DFT results

zinc-blende gallium arsenide (space group F-43m, no. 216), (V_Ga–Si_As) defect complex, charge -1, spin 1/2, about Cs symmetry, nucleus: As with 4 Ga at 2.45 to 2.47 Å, 3.99 Å from the atom with the most spin, mean of 2 alike | hybrid DFT (HSE06) (remark: this charge is never the stable one; the isotropic part lacks core polarization; in a test radical the isotropic part was over 25% off the all-electron value) | ⁷⁵As principal hyperfine coupling constant of smallest magnitude 21.5 MHz | ⁷⁵As A-tensor principal value (second largest in magnitude) 23.0 MHz | largest-magnitude principal value of the ⁷⁵As hyperfine tensor 72.1 MHz